Computed values

| formula | case | method | remark | Cl-Hf bond distance [angstrom] | interatomic distance of the Cl-Si bond (adsorbate to substrate) [angstrom] | z coordinate relative to the highest non-hydrogen atom of the slab without adsorbate [angstrom] |
|---|---|---|---|---|---|---|
| pristine β-Si3N4(10-10) | Cl atom (bonded to Hf, and to Si of the surface; one of 2 alike) of intact adsorbed HfCl4, surface coverage 0.76 nm⁻² | r2SCAN+rVV10 | partly dissociated, with a bond stretched by over 18%; at best metastable, as a reacted form is lower | 2.77 | 2.13 | 2.5 |